NiCoFe2 (Pmmm, No. 47) by LDA (remark: doubtful: it includes the strain energy of another functional's geometry) => ΔE_f 0.07 eV/atom
GaVC2 (R3m), neutral C vacancy (next to 1 Ga and 3 V), 28-atom cell by PBE+rVV10L => calculated maximum bandgap in the neighbourhood of the Fermi energy 0.300 eV, calculated E_LUMO − E_HOMO 0.000 eV
wurtzite GaP, neutral V_P, 36-atom cell by LDA (remark: doubtful) => M_tot per cell 0.283 μB, maximum site-projected spin moment 0.022 μB
SnZrHf6O16 (Amm2, No. 38) by r2SCAN => mean nearest-neighbour (NN) distance of tin for a coordination number of 4 2.012 Å
Ga3Y(0001) surface (P6_3/mmc, No. 194), 4.5 Å film by PBEsol => γ_surf 1.04 J m⁻²
Al3Ga2Sb5(010) surface (Cm, No. 8), 6.6 Å film by PBE+D3(BJ) => electron affinity χ 4.75 eV
AlInO3(11-20) surface (R3c, No. 161), 5.2 Å film by PBE+D3 (remark: doubtful: it includes the strain energy of another functional's geometry) => γ_surf 1.35 J m⁻²
sinoite (Si2N2O) by HSE06 => calculated E_gap 6.45 eV